DFT results

CdMn2ZrO6 (R3) / r²SCAN / mean electron mass 1.67 m_e
K₃CsH₄O₄ (P1, no. 1) / r²SCAN+D3(BJ) / mean electron mass 0.44 m_e
LuYAt₆ (Amm2, no. 38) / r²SCAN+D3(BJ) / mean electron mass 0.67 m_e
AuK₄RbAs₂ (R3̄m, no. 166) / PBEsol / mean electron mass 0.21 m_e
CaFI (P4/nmm, no. 129) / AK13 / mean electron mass 0.98 m_e
Al₂AuAgO₄ (P3̄m1, no. 164), 2:2 superlattice / r²SCAN / mean electron mass 0.63 m_e
AlGaSTeSe (P1, no. 1) / AK13 (remark: doubtful) / mean electron mass 1.21 m_e
Ag₂AsPN₄ (I4̄, no. 82) / LDA / mean electron mass 0.31 m_e
Li4CuPBrCl (Imm2) / r²SCAN+D3(BJ) / mean electron mass 0.53 m_e
AgLaSeS (P3m1, no. 156) / HSEsol (remark: doubtful) / mean electron mass 0.39 m_e
ZnSrBaP₂ (Cmc2₁, no. 36) / HSE06 / mean electron mass 0.34 m_e
LiClF2 (C2/m) / r²SCAN / mean electron mass 1.18 m_e
KAuCl2 (P63/mmc) / MS0 / mean electron mass 0.75 m_e
Ag₂TeF₆ (P3̄1m, no. 162) / TASK / mean electron mass 0.64 m_e
Li₄Br₂IClF₄ (Amm2, no. 38) / r²SCAN+SOC / mean electron mass 2.19 m_e
Ag₂SrS₂ (P3̄m1, no. 164) / LDA / mean electron mass 0.14 m_e